r²SCAN+rVV10 run on porous OSG (SiCOH) with CH3/Si = 2/3 (Si27C18O45H54 cell), reaction Si-O + NH3 → Si-NH2 + H-O of one molecule with one Si-O bond, at one 1.63 Å bond picked as typical, with the attacked Si bonded to 4 O, and the leaving O to 2 Si at an angle of 137° to the bond, in the product (remark: the glass is a bond-switching model) finished: q_Bader(attacked Si) = 3.23 e, atoms-in-molecules (AIM) net charge of the leaving oxygen = -1.52 e, AIM charge on the nitrogen atom from the reactant molecule = -1.60 e, partial charge (Bader) on the transferred H = 0.66 e